Compound & Case & Method & Remark & Result \\
\hline
CH on Ni-terminated δ-Ni₂Si(100), axes b < a < c & - & rev-vdW-DF2 & this method missed its lab check & E_form using CH₄ gas and H₂ gas as references 1.55 eV \\
O_i near the a-SiO₂/a-InGaZnO₄ interface & 2.9 Å into the amorphous InGaZnO4 from interface 2, bonded to 2 O + 1 Zn at charge +2, bonded to 1 In + 1 Si + 2 Zn at charge -2, Fermi level at the VBM of amorphous InGaZnO4, against O2 molecules & HSE & one site in one model; not checked against measurements & defect formation energy E_f for q = +2 -1.04 eV; defect formation energy E_f for q = 0 0.85 eV \\